Computed values

| formula | symmetry | theory | result |
|---|---|---|---|
| Ga3InN4 | P3m1 | SevenNet-0+D3(BJ) (machine-learned potential) | lowest zone-centre optic mode frequency (negative when imaginary) 76.27 cm^-1 |
| Hf2ZrSnO8 | Pmm2, orthorhombic | GGA-PBE | volume 11.5 Å³ per atom |